crystal; symmetry; case; theory; result
Pb5SSe2Te2; Cm; As substituting for Te (site 1 of 2), 1 in 6; PBEsol; substitutional energy 1.2 eV
(11-20)-oriented PtNi2CuAl6 surface; P3m1; 6.1 Å thin film; PBEsol; work function Φ 4.7 eV